CCSD(T)//ωB97X-D3(BJ) run on reaction SiH2(NiPr2)(g) + e⁻ → SiH2⁻(g) + NiPr2(g) (remark: not checked against measurements) finished: thermochemical threshold energy at 0 K = 1.84 eV
r2SCAN-D4//ωB97X-D3(BJ) run on gas-phase electron-impact dissociative ionization SiCl2I2 + e⁻ → Cl⁺ + SiClI2 + 2e⁻ (remark: not checked against measurements) finished: thermochemical threshold energy at 0 K = 17.29 eV
B2GP-PLYP-D3(BJ)//ωB97X-D3(BJ) run on GeHI⁺ formation from gas-phase GeHI2 (e⁻ + GeHI2 → GeHI⁺ + I + 2e⁻) (remark: not checked against measurements) finished: thermochemical threshold energy at 0 K = 10.32 eV
r2SCAN-D4//ωB97X-D3(BJ) run on dissociative electron attachment to gas-phase SiF(NH2)3 yielding F⁻ and Si(NH2)3 (remark: not checked against measurements) finished: thermochemical threshold energy at 0 K = 3.58 eV
CCSD(T)//ωB97X-D3(BJ) run on dissociative electron attachment to gas-phase SnCl3I yielding SnCl2I⁻ + Cl (remark: not checked against measurements) finished: thermochemical threshold energy at 0 K = -0.52 eV
PBE0-D3(BJ)//ωB97X-D3(BJ) run on the gas-phase ion-pair formation e⁻ + LaCl3 → LaCl2⁺ + Cl⁻ + e⁻ (remark: not checked against measurements) finished: thermochemical threshold energy at 0 K = 7.65 eV
PBE0-D3(BJ)//ωB97X-D3(BJ) run on gas-phase dissociative electron attachment e⁻ + IrCp(CO)(NMe3) → Ir(CO)(NMe3) + Cp⁻ (remark: not checked against measurements) finished: thermochemical threshold energy at 0 K = 1.26 eV
PBE0-D3(BJ)//ωB97X-D3(BJ) run on gas-phase dissociative electron attachment e⁻ + BH(NMe3) → BH⁻ + NMe3 (remark: not checked against measurements; a ground state's spin is unsure) finished: thermochemical threshold energy at 0 K = 0.82 eV
ωB97M-V//ωB97X-D3(BJ) run on gas-phase dissociative electron attachment e⁻ + MeCH=NH → CH3CHN + H⁻, parent molecule: ethanimine (remark: not checked against measurements) finished: thermochemical threshold energy at 0 K = 3.03 eV
B2GP-PLYP-D3(BJ)//ωB97X-D3(BJ) run on gas-phase reaction e + SbOBr3 → SbOBr2⁺ + Br + 2e with rearrangement of the fragment ion (remark: not checked against measurements) finished: thermochemical threshold energy at 0 K = 10.99 eV
r2SCAN-D4//ωB97X-D3(BJ) run on the gas-phase dissociative ionization e⁻ + SiCl3(NMe2) → SiCl3⁺ + NMe2 + 2 e⁻ (remark: not checked against measurements) finished: thermochemical threshold energy at 0 K = 11.75 eV
CCSD(T)//ωB97X-D3(BJ) run on gas-phase dissociative ionization e⁻ + ZnMe(nPr) → Zn(nPr)⁺ + CH3 + 2 e⁻ (remark: not checked against measurements) finished: thermochemical threshold energy at 0 K = 9.98 eV
r2SCAN-D4//ωB97X-D3(BJ) run on gas-phase ion-pair formation e⁻ + AlMe3(OH2) → AlMe3⁻ + H2O⁺ + e⁻ (remark: not checked against measurements) finished: thermochemical threshold energy at 0 K = 12.99 eV
PBE0-D3(BJ)//ωB97X-D3(BJ) run on dissociative electron attachment to gas-phase PtF2 yielding F⁻ and PtF (remark: not checked against measurements) finished: thermochemical threshold energy at 0 K = 1.29 eV
PBE0-D3(BJ)//ωB97X-D3(BJ) run on the gas-phase ion-pair formation e⁻ + RhCp(C2Me2) → RhCp⁻ + MeC≡CMe⁺ + e⁻, C2Me2: 2-butyne (remark: not checked against measurements; the double hybrid and the other functionals disagree) finished: thermochemical threshold energy at 0 K = 11.07 eV
r2SCAN-D4//ωB97X-D3(BJ) run on the gas-phase ion-pair formation e⁻ + PCl2(NCO) → PCl2⁺ + NCO⁻ + e⁻ (remark: not checked against measurements) finished: thermochemical threshold energy at 0 K = 8.76 eV